Computed values

Task: estimate the HSE06 with spin–orbit coupling result for orthorhombic CaP2SrZn (space group Cmc2_1, no. 36).
Answer: undoped conductivity over relaxation time (600 K) 0.00040 ×10¹⁸ per Ω m s and undoped conductivity over relaxation time (900 K) 0.016 ×10¹⁸ per Ω m s